Computed values

monoclinic Zn2Sn2As3P (space group C2, No. 5) by r²SCAN -> mean As–neighbor distance (4 nearest neighbors) 2.542 Å, mean P–neighbor distance (4 nearest neighbors) 2.459 Å
β-NiAl, germanium replacing aluminum, 1 of 16 replaced by PBEsol -> a-axis lattice constant 2.864 Å, average distance from the dopant site to its 8 nearest neighbors 2.460 Å, ΔV/V (per-atom volumes) 0.123 %
monoclinic gallium aluminum phosphide GaAl2P3(010) surface (space group Cc, No. 9), thickness t = 11.7 Å by SevenNet-l3i5+D3(BJ) (machine-learned potential) -> surface formation energy 1.08 J m⁻²
trigonal SnGe5Si2 (space group P3m1, No. 156) by r²SCAN -> density of states N(E) averaged over approximately E_F ± 0.4 eV 0.070 states/eV per atom
RuOCl2, iron replacing ruthenium in a sheet, with 25% iron and -1% equibiaxial strain in the sheet plane by LDA+U (remark: doubtful) -> density of states N(E) averaged over approximately E_F ± 0.4 eV 0.358 states/eV per atom, near-E_F spin polarization -19.95 %
Si(111) surface, 9.5 Å layer with hydrogen surface passivation by PBE -> film thickness t between the outermost non-hydrogen atom centers 7.038 Å, smallest separation between two non-hydrogen atoms 2.359 Å
stishovite (SiO2), (110) slab, thickness t = 11.8 Å by HSE06@PBE -> electron affinity (EA) 3.40 eV [experiment: SiO2 (phase not stated): electron affinity 0.9 eV]
trigonal Ru2CoPt4Ge2Si2 (space group P3m1, No. 156) by optB86b-vdW (remark: doubtful: it includes the strain energy of another functional's geometry) -> energy of mixing ΔE_mix (reference states: Ru2Co5Ge2Si2 and Ru2Pt5Ge2Si2, both in space group P3m1) 33.63 meV per atom